Simulation summary

r²SCAN gives CaCdF4 [P4/mmm] an electron effective mass for density of states calculations of 0.52 m_0, a conduction-band effective DOS at 300 K of 9.4e+18 per cm³, an energy separation to the next conduction band of 3.80 eV, a hole effective mass m<sub>h</sub>* of 2.2 m_0, a valence band DOS mass of 2.7 m_0 and a VB effective density of states at 300 K of 1.1e+20 per cm³. r2SCAN+U predicts that In3 Mn1 Na3 O8 [R-3m] has an electron effective mass for density of states calculations of 1.8 m_0, a conduction-band effective DOS at 300 K of 6.1e+19 per cm³, a gap to the next-higher conduction band in the same spin channel of 0.27 eV, a hole effective mass m<sub>h</sub>* of 3.8 m_0, a valence band DOS mass of 8.1 m_0 and a VB effective density of states at 300 K of 5.8e+20 per cm³. r2SCAN+rVV10 predicts that C<sub>10</sub>H<sub>9</sub>ClN<sub>4</sub>S [P-1] has an electron effective mass for density of states calculations of 7.6 m_0, a conduction-band effective DOS at 300 K of 5.2e+20 per cm³, an energy separation to the next conduction band of 0.13 eV, a hole effective mass m<sub>h</sub>* of 4.1 m_0, a valence band DOS mass of 3.6 m_0 and a VB effective density of states at 300 K of 1.7e+20 per cm³. r²SCAN gives hexagonal holmium oxide an electron effective mass for density of states calculations of 1.3 m_0, a conduction-band effective DOS at 300 K of 3.6e+19 per cm³, an energy separation to the next conduction band of 1.65 eV, a hole effective mass m<sub>h</sub>* of 1.1 m_0, a valence band DOS mass of 1.1 m_0 and a VB effective density of states at 300 K of 3.1e+19 per cm³. r2SCAN+rVV10 predicts that Cl2 Ge1 I1 K1 [P2<sub>1</sub>/m] has an electron effective mass for density of states calculations of 1.4 m_0, a conduction-band effective DOS at 300 K of 4.2e+19 per cm³, an energy separation to the next conduction band of 0.24 eV, a hole effective mass m<sub>h</sub>* of 0.68 m_0, a valence band DOS mass of 2.4 m_0 and a VB effective density of states at 300 K of 9.1e+19 per cm³. r²SCAN gives Bi<sub>2</sub>(SO<sub>4</sub>)<sub>3</sub> (bismuth sulfate) [C2/c] an electron effective mass for density of states calculations of 1.3 m_0, a conduction-band effective DOS at 300 K of 3.8e+19 per cm³, an energy separation to the next conduction band of 0.39 eV, a hole effective mass m<sub>h</sub>* of 3.3 m_0, a valence band DOS mass of 3.0 m_0 and a VB effective density of states at 300 K of 1.3e+20 per cm³. r2SCAN+U gives Pb2NiPuO8 [Cmmm] an electron effective mass for density of states calculations of 13 m_0, a conduction-band effective DOS at 300 K of 1.2e+21 per cm³, a gap to the next-higher conduction band in the same spin channel of 0.15 eV, a hole effective mass m<sub>h</sub>* of 4.0 m_0, a valence band DOS mass of 4.3 m_0 and a VB effective density of states at 300 K of 2.2e+20 per cm³. r2SCAN+rVV10 predicts that Cl5 Cs2 Rb3 [C2/m] has an electron effective mass for density of states calculations of 0.47 m_0, a conduction-band effective DOS at 300 K of 8e+18 per cm³, an energy separation to the next conduction band of 1.04 eV, a hole effective mass m<sub>h</sub>* of 6.3 m_0, a valence band DOS mass of 6.3 m_0 and a VB effective density of states at 300 K of 3.9e+20 per cm³. r2SCAN+rVV10 predicts that Rb<sub>2</sub>LiCmCl<sub>6</sub> [Fm-3m] has an electron effective mass for density of states calculations of 17 m_0, a conduction-band effective DOS at 300 K of 1.8e+21 per cm³, a gap to the next-higher conduction band in the same spin channel of 0.15 eV, an energy of the opposite-spin conduction band minimum above the CBM of 1.05 eV, a hole effective mass m<sub>h</sub>* of 2.6 m_0 and a valence band DOS mass of 9.6 m_0. r²SCAN gives Cd1 O5 Si1 Ti1 [C2/c] an electron effective mass for density of states calculations of 0.92 m_0, a conduction-band effective DOS at 300 K of 2.2e+19 per cm³, an energy separation to the next conduction band of 0.34 eV, a hole effective mass m<sub>h</sub>* of 2.5 m_0, a valence band DOS mass of 6.5 m_0 and a VB effective density of states at 300 K of 4.1e+20 per cm³. r²SCAN gives Ag1 K1 S4 Y2 [Cmcm] an electron effective mass for density of states calculations of 1.7 m_0, a conduction-band effective DOS at 300 K of 5.6e+19 per cm³, an energy separation to the next conduction band of 0.00 eV, a hole effective mass m<sub>h</sub>* of 0.88 m_0, a valence band DOS mass of 1.3 m_0 and a VB effective density of states at 300 K of 3.7e+19 per cm³. r2SCAN+U predicts that MnHP2O7 [P21/c] has an electron effective mass for density of states calculations of 23 m_0, a conduction-band effective DOS at 300 K of 2.7e+21 per cm³, a gap to the next-higher conduction band in the same spin channel of 0.00 eV, a hole effective mass m<sub>h</sub>* of 34 m_0, a valence band DOS mass of 15 m_0 and a VB effective density of states at 300 K of 1.4e+21 per cm³. r2SCAN+rVV10 predicts that Ni(IO<sub>3</sub>)<sub>2</sub>·4H<sub>2</sub>O [P2<sub>1</sub>/c] has an electron effective mass for density of states calculations of 2.7 m_0, a conduction-band effective DOS at 300 K of 1.1e+20 per cm³, a gap to the next-higher conduction band in the same spin channel of 0.00 eV, an energy of the opposite-spin conduction band minimum above the CBM of 0.21 eV, a valence band DOS mass of 22 m_0 and a VB effective density of states at 300 K of 2.5e+21 per cm³. r²SCAN gives Ca1 F4 Sn1 [P4/mmm] an electron effective mass for density of states calculations of 0.66 m_0, a conduction-band effective DOS at 300 K of 1.4e+19 per cm³, an energy separation to the next conduction band of 2.46 eV, a hole effective mass m<sub>h</sub>* of 3.2 m_0, a valence band DOS mass of 4.3 m_0 and a VB effective density of states at 300 K of 2.3e+20 per cm³. r²SCAN gives Li1 Na1 S3 Th1 [P2<sub>1</sub>/m] an electron effective mass for density of states calculations of 1.3 m_0, a conduction-band effective DOS at 300 K of 3.6e+19 per cm³, an energy separation to the next conduction band of 0.25 eV, a hole effective mass m<sub>h</sub>* of 1.6 m_0, a valence band DOS mass of 4.9 m_0 and a VB effective density of states at 300 K of 2.7e+20 per cm³. r2SCAN+rVV10 predicts that K2 Li1 Np3 S8 [P1] has an electron effective mass for density of states calculations of 5.1 m_0, a conduction-band effective DOS at 300 K of 2.9e+20 per cm³, a gap to the next-higher conduction band in the same spin channel of 0.16 eV, an energy of the opposite-spin conduction band minimum above the CBM of 1.08 eV, a hole effective mass m<sub>h</sub>* of 4.5 m_0 and a valence band DOS mass of 2.5 m_0.